DFT results

Q: What does r²SCAN give for the (30-1) surface plane of Ti3TaOs5Ge (P21/m)?
A: The work function is 4.69 eV.

Q: What does r²SCAN give for the (11-24) surface plane of SrCu2Si (P63/mmc)?
A: The work function is 3.23 eV.

Task: estimate the r²SCAN result for the (310) surface of Re3Al2B (P4132).
Answer: work function 4.68 eV

Q: What does r²SCAN give for the (101) surface of TbIrSi (Pnma)?
A: The work function is 2.85 eV.

Q: What does r²SCAN give for the (101) surface plane of MnNi2CdSb2 (I-42d)?
A: The work function is 4.44 eV.

Task: estimate the r²SCAN result for the (10-12) surface plane of AlB2-type ZrB2 (P6/mmm).
Answer: work function 3.85 eV
In experiments on ZrB2 (P6/mmm), the work function is 3.67 eV (extrapolated to 0 K; increases linearly with temperature, thermionic emission).

Q: What does r²SCAN give for the (10-11) surface plane of LaCo2Al9 (P6/mmm) (ISPIN = 1)?
A: The work function is 3.78 eV.

Task: estimate the r²SCAN result for the (101) surface plane of MoPt (Pmma).
Answer: work function 4.38 eV

Q: What does r²SCAN give for the (112) surface plane of Ta2NiOs3Rh2 (P-4m2) (ISPIN = 1)?
A: The work function is 5.01 eV.

Q: What does r²SCAN give for the (001) surface plane of TaCd6Al2 (I4/mmm)?
A: The work function is 4.22 eV.

Q: What does r²SCAN give for the (2-1-12) surface plane of K2Sc6Se9 (P-31m)?
A: The work function is 3.34 eV.

Q: What does r²SCAN give for the (100) surface of WGe (P213)?
A: The work function is 4.41 eV.

Q: What does r²SCAN give for the (114) surface of ZrSi (I41/amd)?
A: The work function is 3.69 eV.

Q: What does r2SCAN+rVV10 give for the (001) surface plane of ThSi (I41/amd)?
A: The work function is 2.84 eV.

Q: What does r²SCAN give for the (001) surface plane of Ta2CSe (P4/nmm)?
A: The work function is 4.79 eV.

Task: estimate the r²SCAN result for the (110) surface plane of Gd2RhAg (P4/mmm).
Answer: work function 3.22 eV